crystal; symmetry; functional; remark; hole effective mass m_h* harmonically averaged over directions [m0]
Ga2BaS2Se2; Cccm, no. 66; r2SCAN; -; 0.691
KInO2; P-3m1; rMGGAC; doubtful; 1.655